DFT results

[ωB97M-V//r²SCAN+rVV10] a-SiO2 slab with 4.1 surface OH per nm², reaction O-H* + HfCp(NMe2)3 → O-Hf(C5H5)(NMe2)2* + HNMe2 (HfCp(NMe2)3 = (cyclopentadienyl)tris(dimethylamido)hafnium) at a full inhibitor layer of (dimethylamino)trimethylsilane (bound by SiMe3(NMe2) + H* → SiC3H9* + C2H7N; 2.8 per nm²), less one molecule per cell,, 1.45 nm² surface unit cell (remark: not checked against measurements; one patch of a glass that a learned potential made; the slab has a lower form): transition-state energy (relative to the separated reactants) = -0.65 eV, activation barrier (from the adsorbed state) = 0.20 eV, shift of the transition-state energy by the inhibitor (inhibited less uninhibited surface, each at its best site) = 1.06 eV, reaction energy (from the separated reactants to the adsorbed products) = -1.35 eV, reaction energy (from the separated reactants to the separated products) = -1.19 eV
[r²SCAN] non-crystalline InGaZnO4, O atom (neighbours Ga at 1.87 Å (which has 4 O), Ga at 1.87 Å (4 O), In at 2.13 Å (4 O); 2.81 Å from the defect) at an O vacancy holding one H (charge +1; as H on metal; the missing O was bonded to 3 In and 1 Ga; nearest metals In at 2.2 Å, Ga at 2.3 Å, In at 2.3 Å, In at 2.7 Å and Ga at 3.6 Å) (remark: such values missed their lab check; a learned potential made the glass): quadrupole coupling C_Q of ¹⁷O = 6.89 MHz, field-gradient asymmetry η = 0.26